crystal  space group  theory  result
BaLiPuS3  Cmcm  r2SCAN meta-GGA  spacing between the uppermost valence band and the next one of like spin 0.05 eV
Co2FeHf2  Immm  r2SCAN meta-GGA  electronic DOS at the Fermi energy 0.78 per eV per atom
O2RbY  R-3m  r2SCAN meta-GGA  linear pressure coefficient of Eg 8.4 meV/GPa; theoretical hydrostatic deformation potential of the gap (dE_g/dlnV) -0.73 eV; theoretical logarithmic volume derivative of the minimum direct bandgap -0.31 eV; incompressibility K 86.8 GPa
Br8HgK3Rb3  R-3m  r2SCAN+rVV10  E_above_hull 35 meV per atom; crystal binding energy relative to isolated atoms 2.87 eV per atom; density 3.47 g/cm3; energy of formation including the spin-orbit interaction -1.671 eV per atom
AuNNiSr2  P4/mmm  r2SCAN meta-GGA  ρλ along the worst axis 32.1 ×10⁻¹⁶ Ω m²
AlCu9Ga2  P4/mmm  r2SCAN meta-GGA  average Bader volume of Cu 12.5 Å3; average Bader volume of Ga 12.8 Å3; average Bader volume of Al 7.2 Å3
BaSi(PO4)2  C2/m  r2SCAN meta-GGA  compression modulus 90 GPa
N6OOs2Sr6  R-3  r2SCAN meta-GGA  largest magnetic moment from the spin density integrated over an atomic sphere 0.45 μB
CeNpS4  P4/mmm  r2SCAN meta-GGA  DOS effective mass md* of the conduction band 17 m0; effective density of states in the conduction band at 300 K 1.8e+21 cm⁻³; energy offset of the next same-spin conduction band 0.00 eV; mh 2.6 m0; hole density-of-states effective mass 3.9 m0; Nv at 300 K 2e+20 cm⁻³
As3OSr3Ta  Pnma  r2SCAN+rVV10  G-modulus 23.8 GPa; modulus of elasticity 61.5 GPa; ν 0.29; density 5.15 g/cm3; incompressibility K 49.0 GPa; universal elastic anisotropy index 0.84
IrPY  P6_3/mmc  r2SCAN meta-GGA  formation energy -1.32 eV per atom
In2La2Pd3Rh  P3m1  r2SCAN meta-GGA  cell volume per atom 21.8 Å3/atom